Computed values

## Hf$_2$TiCN$_2$ (space group P3m1), +1% (11$\bar{2}$0) biaxial strain
DFT (PBE) results
cell volume per atom: 11.5 Å3/atom

## Cu$_3$In$_5$Sn$_3$Sb (space group Amm2), +1.6% [010] uniaxial strain
revPBE+D3(BJ) results
average DOS within approximately ±0.4 eV of the Fermi level: 0.409 states/eV per atom

## TaV$_4$Si$_3$ (space group I4/mcm)
revTPSS results
average DOS within approximately ±0.4 eV of the Fermi level: 0.732 states/eV per atom

## Pb$_2$HfSnO$_6$ (space group P4/mmm)
optB88-vdW results
theoretical lowest direct band-gap energy E$_{dir}$: 2.599 eV

## GaAl$_5$P$_3$As$_3$ (space group P3m1)
DFT (PBEsol) results
lowest q = 0 optical phonon frequency ν$_{opt}$ (minus sign if imaginary): 48.08 1/cm
ε$_∞$ (isotropic average): 9.349
n$_{avg}$ (long-wavelength limit, mean over directions): 3.058

## ordered In$_{0.5}$Al$_{0.5}$N (space group P3m1), +3% [0001] uniaxial strain
DFT (PBEsol) results
lattice parameter a: 3.287 Å
unit-cell edge length c: 11.17 Å
D$_{calc}$: 5.397 g/cm3
mean nearest-neighbor separation: 1.988 Å
shortest N–neighbor distance in the first coordination shell: 1.893 Å
longest N bond length in the first coordination shell: 2.214 Å

## LiMg$_6$InO$_8$ (space group P4/mmm), -0.75% (110) biaxial strain
MACE-MPA-0 (machine-learned potential) results
cell volume per atom: 10.0 Å3/atom

## RbAgCuBr4 (space group I-4m2)
PET-OMat-S (machine-learned potential) results
compression modulus: 16 GPa

## La$_3$Ni$_2$ (space group R$\bar{3}$)
DFT (PBEsol) results
ΔH$_f$: -0.24 eV/atom

## ZnSnN2 (space group P3m1)
DFT (PBEsol) results
cell volume per atom: 13.5 Å3/atom

## K$_2$CuNbO$_4$ (space group P$\bar{6}$m2)
MACE-MPA-0 (machine-learned potential) results
ΔH$_f$: -1.66 eV/atom

## MnI$_2$, two-dimensional structure, using the MgI$_2$ cell parameters
DFT (r2SCAN) results
conduction band minimum below the vacuum level: 3.77 eV

## ordered AlSe$_{0.5}$S$_{0.5}$, two-dimensional structure
DFT (PBEsol) results
lowest q = 0 optical phonon frequency ν$_{opt}$ (minus sign if imaginary): 69.39 1/cm

## In$_2$ScAlO$_6$ (space group P4/mmm)
DFT (PBE) results
average DOS within approximately ±0.2 eV of the Fermi level: 0.390 states/eV per atom

## Pb2CGe (space group Cm)
revTPSS results
average DOS within approximately ±0.2 eV of the Fermi level: 0.166 states/eV per atom

## AuCuSn8 (space group C222), -0.8% uniaxial strain along [010]
vdW-DF-cx results
theoretical band gap: 0.00 eV